monoclinic HfO2 (P21/c), Ca on Hf's site next to Ti on Hf's site, charge -1, spin 1/2, about C1 symmetry, nucleus: Hf with 7 O at 2.04 to 2.21 Å, 2.17 Å from the atom with the most spin by HSE06 (remark: this charge is never the stable one; the isotropic part lacks core polarization) -> principal ¹⁷⁷Hf hyperfine value (smallest in size) -9.93 MHz, principal ¹⁷⁷Hf hyperfine value (middle in size) -10.1 MHz, principal ¹⁷⁷Hf hyperfine value (largest in size) -11.6 MHz
ordered Hf0.5Zr0.5O2 (Pc), pair made of a Ga dopant on a Hf site and a Ta dopant on a Hf site (Ga_Hf–Ta_Hf), polar orthorhombic phase, Hf and Zr in alternate (001) planes, charge +1, spin 1/2, about C1 symmetry, nucleus: Hf with 7 O at 2.03 to 2.37 Å, 2.37 Å from the atom with the most spin by HSE06 (remark: a lower, rearranged state exists; the isotropic part lacks core polarization) -> principal ¹⁷⁷Hf hyperfine value (smallest in size) -11.2 MHz, principal ¹⁷⁷Hf hyperfine value (middle in size) -11.9 MHz, principal ¹⁷⁷Hf hyperfine value (largest in size) -12.6 MHz